First-principles data

Ti$_6$InGaN$_2$ (#225) by r2SCAN (remark: doubtful: the cell and its end members may not have kept one structure) => energy of mixing ΔE$_{mix}$ (reference states: Ti$_3$InN and Ti$_3$GaN, both in space group Pm-3m) 8.400 meV per atom